Simulation summary

Task: estimate the LDA result for a neutral vanadium antisite on the ruthenium site in VRu4Ge3 in I4/mmm (32 atoms per supercell).
Answer: electronic density of states near the Fermi level (within about 0.4 eV) 0.581 states/eV per atom, spin polarization near the Fermi level 15.61 %, net μ_spin per cell 0.854 μ_B and largest single-site spin moment (m_max) 0.477 μ_B

Task: estimate the r2SCAN+SOC result for MgTi5N6 in C2/m.
Answer: electronic density of states near the Fermi level (within about 0.4 eV) 0.309 states/eV per atom

Task: estimate the r²SCAN result for a neutral S vacancy (next to 2 Re) in Re3SnS4Te4 in R3m (24-atom cell).
Answer: electronic density of states near the Fermi level (within about 0.4 eV) 0.407 states/eV per atom

Task: estimate the r²SCAN result for a neutral B interstitial in MgLa2CBi in P4/mmm (40-atom cell).
Answer: electronic density of states near the Fermi level (within about 0.4 eV) 0.408 states/eV per atom

Task: estimate the GGA-PBEsol result for substitutional tungsten on the palladium site in cubic palladium diselenide (site fraction 1/8).
Answer: electronic density of states near the Fermi level (within about 0.4 eV) 0.571 states/eV per atom

Q: What does HISS give for substitutional iron on the chromium site in V3Cr in P4/mmm (site fraction 1/8)?
A: The electronic density of states near the Fermi level (within about 0.4 eV) is 0.788 states/eV per atom.

Task: estimate the r²SCAN result for a neutral Ga interstitial in Ba3Ga2 in P4/mbm (30-atom cell).
Answer: electronic density of states near the Fermi level (within about 0.4 eV) 1.031 states/eV per atom

Q: What does AM05 give for a neutral zinc interstitial in Ba2Zn6Sn3 in P31m (33 atoms per supercell)?
A: The electronic density of states near the Fermi level (within about 0.4 eV) is 0.228 states/eV per atom.

Task: estimate the HSE result for substitutional antimony on the tin site in Zr5Sn3 in P6_3/mcm (site fraction 1/12).
Answer: electronic density of states near the Fermi level (within about 0.4 eV) 0.464 states/eV per atom

Task: estimate the r2SCAN+rVV10 result for Bi substituting for W (next to 1 S and 5 Se) in TaW3S3Se5 in P1 (1 in 6).
Answer: electronic density of states near the Fermi level (within about 0.4 eV) 0.412 states/eV per atom

Task: estimate the GGA-PBEsol result for Hf2O in P4_2/mnm.
Answer: electronic density of states near the Fermi level (within about 0.4 eV) 0.465 states/eV per atom

Task: estimate the GGA-PBEsol result for substitutional silicon on the phosphorus site in CaCu4P2 in R-3m (site fraction 1/8).
Answer: electronic density of states near the Fermi level (within about 0.4 eV) 0.239 states/eV per atom

Task: estimate the LAK result for a neutral Ir vacancy in CaFeIrP2 in I-4m2 (25-atom cell).
Answer: electronic density of states near the Fermi level (within about 0.4 eV) 0.401 states/eV per atom

Task: estimate the HISS result for anticotunnite magnesium silicide.
Answer: electronic density of states near the Fermi level (within about 0.4 eV) 0.110 states/eV per atom

Task: estimate the GGA-PBEsol result for a neutral palladium antisite on the gold site (12-fold site) in La2Pd2Au3 in C2/m (28 atoms per supercell).
Answer: electronic density of states near the Fermi level (within about 0.4 eV) 0.473 states/eV per atom

Q: What does GGA-PBEsol give for substitutional antimony on the germanium site (site 1 of 5) in ordered Sn0.5Si3Ge2.5C in P1 (site fraction 1/10)?
A: The electronic density of states near the Fermi level (within about 0.4 eV) is 0.160 states/eV per atom.

Task: estimate the HSE result for substitutional zirconium on the niobium site in Nb2Cu3Al in P6_3/mmc (site fraction 1/12).
Answer: electronic density of states near the Fermi level (within about 0.4 eV) 0.515 states/eV per atom, spin polarization near the Fermi level -33.85 %, net μ_spin per cell 11.04 μ_B and largest single-site spin moment (m_max) 1.333 μ_B

Q: What does r²SCAN give for Sr2AuZn5 in P21/m?
A: The electronic density of states near the Fermi level (within about 0.4 eV) is 0.484 states/eV per atom.

Task: estimate the r²SCAN result for a neutral vacancy on the platinum sublattice (site 3 of 4) in V2Pt9Au in P4/mmm (24 atoms per supercell).
Answer: electronic density of states near the Fermi level (within about 0.4 eV) 0.826 states/eV per atom, spin polarization near the Fermi level 11.87 % and largest single-site spin moment (m_max) 1.435 μ_B

Q: What does GGA-PBEsol give for substitutional germanium on the titanium site in cubic dititanium carbide (site fraction 1/32)?
A: The electronic density of states near the Fermi level (within about 0.4 eV) is 0.542 states/eV per atom.

Task: estimate the vdW-DF-C09 result for Sr substituting for Mo in MoIr3 in P63/mmc (1 in 6).
Answer: electronic density of states near the Fermi level (within about 0.4 eV) 0.561 states/eV per atom

Q: What does MS0 give for a neutral Zr vacancy in ZrNi4Ag in F-43m (24-atom cell)?
A: The electronic density of states near the Fermi level (within about 0.4 eV) is 0.735 states/eV per atom, the spin polarization near the Fermi level is -29.99 %, the net μ_spin per cell is 5.44 μ_B and the largest single-site spin moment (m_max) is 0.406 μ_B.

Q: What does HSE give for W substituting for Hf in Hf4Co7Ge6 in Im-3m (1 in 8) (remark: doubtful: the cell isn't fully relaxed)?
A: The electronic density of states near the Fermi level (within about 0.4 eV) is 0.229 states/eV per atom, the spin polarization near the Fermi level is 31.95 %, the net μ_spin per cell is 20.01 μ_B and the largest single-site spin moment (m_max) is 1.786 μ_B.

Task: estimate the r²SCAN result for substitutional cobalt on the tungsten site in WAl5 in P6_322 (x_Co = 25%).
Answer: electronic density of states near the Fermi level (within about 0.4 eV) 0.310 states/eV per atom

Task: estimate the GGA-PBEsol result for ZrFeCo4 in F-43m.
Answer: electronic density of states near the Fermi level (within about 0.4 eV) 1.229 states/eV per atom, spin polarization near the Fermi level -61.88 % and largest single-site spin moment (m_max) 2.751 μ_B

Task: estimate the MS-B86bl result for a neutral vacancy on the bismuth sublattice in Sc4GaC2Bi in P-6m2 (32 atoms per supercell).
Answer: electronic density of states near the Fermi level (within about 0.4 eV) 0.384 states/eV per atom

Q: What does r²SCAN give for substitutional hafnium on the manganese site in Heusler Co2MnGa (x_Hf = 12.5%)?
A: The electronic density of states near the Fermi level (within about 0.4 eV) is 0.739 states/eV per atom, the spin polarization near the Fermi level is 10.16 %, the net μ_spin per cell is 31.7 μ_B and the largest single-site spin moment (m_max) is 3.096 μ_B.

Task: estimate the LDA result for substitutional cobalt on the palladium site in PdNi4AlP in P4/mmm (site fraction 1/4) (remark: doubtful: the average over energy may be far from the value at the Fermi level itself, and can even change the other way).
Answer: electronic density of states near the Fermi level (within about 0.4 eV) 0.451 states/eV per atom

Q: What does TASK give for Sn3Ge4Si5 in Cm?
A: The electronic density of states near the Fermi level (within about 0.4 eV) is 0.036 states/eV per atom.

Task: estimate the r²SCAN result for Fe substituting for Co (site 2 of 4) in Ru5Co7 in P-6m2 (14.3% Fe).
Answer: electronic density of states near the Fermi level (within about 0.4 eV) 0.966 states/eV per atom, spin polarization near the Fermi level -26.55 %, net μ_spin per cell 13.28 μ_B and largest single-site spin moment (m_max) 3.008 μ_B

Task: estimate the GGA-PBEsol result for Zr2S3 in C2/m.
Answer: electronic density of states near the Fermi level (within about 0.4 eV) 0.399 states/eV per atom

Task: estimate the r2SCAN-L result for a neutral copper antisite on the gold site in AuCu3 in P6_3/mmc (24 atoms per supercell) (remark: doubtful).
Answer: electronic density of states near the Fermi level (within about 0.4 eV) 0.327 states/eV per atom